When Bi at an Ta site in a-Ta4N (mean across local environments, one per site) is calculated with PBEsol on r²SCAN geometries (remark: not checked against measurements; a learned potential made the glass; other atoms move most in some hops; only 2 sites gave a value; sites were chosen for an easy hop of the host's atom), the barrier to hop into a neighbouring Ta vacancy is 1.05 eV.